DFT results

## ordered Sn0.2Si0.8C (space group No. 8), neutral tin interstitial (Sn_i), 30-atom cell, from the pure elements
LAK results
remark: doubtful: it includes the strain energy of another functional's geometry
formation enthalpy: 14.41 eV

## Cu6BiO8 (space group No. 225), neutral copper interstitial (Cu_i), 30-atom cell, from the pure elements
DFT-HSE06 results
remark: doubtful: it includes the strain energy of another functional's geometry
formation enthalpy: 2.02 eV

## Ga2Al4AsSb5 (space group No. 156), neutral antimony monovacancy (V_Sb) (site 2 of 5), 36-atom cell, from the pure elements
DFT-PBEsol results
formation enthalpy: 2.95 eV

## Li2SnS3 (space group No. 15), neutral antisite tin on the sulfur sublattice (Sn_S) (site 2 of 3), 24-atom cell, from the pure elements
r2SCAN+rVV10 results
remark: doubtful: it includes the strain energy of another functional's geometry
formation enthalpy: 2.58 eV